hydrogen-passivated silicon (001) 2×1 surface at +1.5% strain parallel to the surface, neutral Ge atom on Si's site, 2.44 nm² cell by RPBE//r2SCAN+rVV10 (remark: r2SCAN+rVV10 missed its lab check) => E(layer 6) − E(layer 9) 0.00 eV
polar o-HfO2 with 3.12% of the cations replaced by Ba and 1.56% of the O sites left vacant as compensation, (111) film at +1% biaxial strain, one quasi-random Hf31BaO63 cell, uniform polarization reversal through the tetragonal structure by r2SCAN meta-GGA (remark: not checked against measurements; the tetragonal structure is distorted) => ferroelectric switching energy barrier 72.7 meV per formula unit, energy of the switched state relative to the initial state, with the dopant sites unchanged 43.1 meV per formula unit, ½ΔP on switching, c-axis component 44.5 μC/cm2
Os (space group No. 194), substrate-free layer, 0.71 nm thick, parallel to the (10-10) plane, 6 atomic layers, both faces Os-terminated and cut 0.79 Å above the next layer, 300 K, current along [0001] by PBEsol + non-self-consistent spin-orbit coupling on rescaled r2SCAN geometries (remark: not checked against measurements; functionals differ widely on its moments) => ballistic conductance per unit width at E − E_F = -0.2 eV 8.97 G₀/nm, ballistic conductance per unit width at E − E_F = -0.1 eV 10.8 G₀/nm, ballistic conductance per unit width at E − E_F = +0.1 eV 9.41 G₀/nm, ballistic conductance per unit width at E − E_F = +0.2 eV 8.55 G₀/nm
gas-phase dissociative electron attachment e⁻ + OsMe4 → OsMe3 + CH3⁻ by CCSD(T)//ωB97X-D3(BJ) (remark: not checked against measurements) => thermodynamic energy threshold E_thr at 0 K 2.92 eV
TiAl3 (space group No. 139), copper on the aluminum site (Cu_Al), the lowest of the inequivalent sites by r2SCAN meta-GGA => Bader charge on Cu -1.19 e, magnetic moment on the Cu atom 0.0 μ_B, V_rel -3.2 Å^3, closest Cu-Al contact 2.63 Å, closest Cu-Ti contact 2.89 Å
α-AlF3(01-12) at its fivefold site, reaction Al* + F* + HCl(g) → AlCl* + HF(g) at a top Al atom (originally bonded to 5 F), 1.92 nm² cell by r2SCAN+rVV10 (remark: not checked against measurements; a state may be metastable) => reaction energy for uptake of the ligand 1.00 eV
rutile SnO2, carbon on the tin site (C_Sn) by DD-RSH-CAM => minimum C–O interatomic distance in charge state +1 1.28 Å, Δr(C) from the lattice site, q = +1 1.25 Å, minimum C–O interatomic distance in charge state 0 1.28 Å, Δr(C) from the lattice site, q = 0 1.25 Å
H/Si(001)-(2×1), reaction H* + H* → H2(g) (recombinative desorption) with one atom from each of two neighbouring top atoms that aren't dimerised (SiH-H and SiH-H), 2.36 nm² cell by ωB97M-V//r2SCAN+rVV10 (remark: r2SCAN+rVV10 missed its lab check on barriers; a lower path may exist) => energy barrier 2.99 eV, reverse reaction barrier relative to the adsorbed product state 2.71 eV
CoSi2 (space group Fm-3m), randomly placed C atoms on Si sites, 12.1 per 100 lattice sites, or 18% of the Si sites, atoms at rest, averaged over directions by LDA + Kubo-Greenwood on PBEsol geometries (remark: not checked against measurements; the true value may be far higher, owing to localization; the lattice partly rebuilt itself on relaxing; not fully relaxed) => ρ_res 322 μΩ cm, concentration-normalised residual resistivity of the defects 27 μΩ cm per % of sites
solid Sr(C9H23N3)(C2H12B2N)2 (C9H23N3 has SMILES CN(C)CCN(C)CCN(C)C, C2H12B2N has SMILES [BH3-][N+]([BH3-])(C)C), molecular crystal, space group P21/c, 4 formula units per primitive cell, hypothetical packing copied from the Ba analogue by rev-vdW-DF2 => ⟨Sr–N⟩ 2.791 Å, ⟨Sr–B⟩ 3.013 Å, smallest intermolecular B–H separation 2.77 Å, smallest intermolecular H–H separation 2.12 Å, smallest intermolecular C–B separation 3.62 Å
amorphous Ga-Zn-O with Ga:Zn = 5:1, O atom (bonded to 2 Ga and 1 Zn; 2.84 Å from the defect) at an O vacancy (charge 0; the missing O was bonded to 3 Ga; nearest metals Ga at 1.6 Å, Ga at 1.6 Å, Ga at 2.3 Å, Ga at 3.3 Å and Ga at 3.7 Å) by r2SCAN meta-GGA (remark: not checked against measurements; a learned potential made the glass; with the core hole its sign may differ) => initial-state O 1s binding energy relative to the average for oxygen in the defect-free film -0.29 eV, O 1s BE shift (initial state only, same atom, defective minus pristine) 0.11 eV
C (space group Fd-3m), I on C's site, charge +1, no free-carrier scattering by HSE06 (partly with r2SCAN force constants) + T-matrix and Boltzmann transport (remark: the same calculation in r2SCAN missed its lab check on dopants that give free carriers; rough, as it's largely extrapolated to long waves; from a small supercell, whose images affect the defect strongly; the force constants are rough) => κ_lat(300 K) at a defect concentration of 1×10²¹ cm⁻³ 92.1 W/m-K